Calculated properties

Be2GeSiAs2P2 in P1 | SCAN | energy of mixing from Be2GeSiP4 and Be2GeSiAs4 in the I-4 structure: 3.499 meV/atom